Calculated properties

We ran a mean-field microkinetic model on rev-vdW-DF2 (worse than guessing on published processes) on thermal ALD of CuAl2 on Al/Cu-terminated θ-CuAl2(101) from [Cu(Me-amd)]2, then AlH3(N(CH3)3) (doses: 10 Pa for 2 s then 100 Pa for 10 s, with 5 s purges, Me-amd: N,N'-dimethylacetamidinate) (remark: this model missed its lab check; growth from the precursor alone may be false; the precursor already loosens a ligand as it lands; the model has no sink for the precursor's carbon, so any that stays limits growth; saturation is unsure, as dense layers rebuild the surface; the cycles deposit an excess of the co-reactant's metal, off the film's composition, with solid AlN favoured; the amount may depend on the film's assumed reach; the co-reactant alone keeps depositing its own metal) and found that its net growth per cycle (GPC) of Al at 300 °C is 8.7e+06 atoms/nm² and its net growth per cycle (GPC) of Cu at 300 °C is 12 atoms/nm².